Simulation summary

According to HSE06 on r2SCAN geometries, bulk GaAs (F-43m) in which Zr substitutes for 6.25% of the Ga (N_Zr = 1.4×10²¹ cm⁻³) (neutral dopants arranged periodically, fixed undoped r2SCAN cell, without spin-orbit interaction) (remark: not checked against measurements) has a mean energy of the third-lowest minority-spin Zr d level in the conduction band (above the valence band edge) of 4.42 eV, a bottom of the third-lowest minority-spin Zr d level in the conduction band (above the valence band edge) of 4.42 eV, a top of the third-lowest minority-spin Zr d level in the conduction band (above the valence band edge) of 4.43 eV, a filling of the third-lowest minority-spin Zr d level in the conduction band of 0.0 % and a share on Zr of the third-lowest minority-spin Zr d level in the conduction band of 42 %.